Computed values

formula, case, method, Ti-Cl distance (bond that the reaction breaks) [Å], Ti-Cl Mayer bond order (bond that the reaction breaks), H-N distance (bond that the reaction breaks) [Å], H-N Mayer bond order (bond that the reaction breaks), Ti-N distance (bond that the reaction forms) [Å], Ti-N Mayer bond order (bond that the reaction forms)
the reactant complex of the gas-phase protolysis Ti(NH2)2Cl2 + NH3 → Ti(NH2)3Cl + HCl, singlet, ωB97X-D3(BJ), 2.27, 0.96, 1.02, 0.97, 2.33, 0.33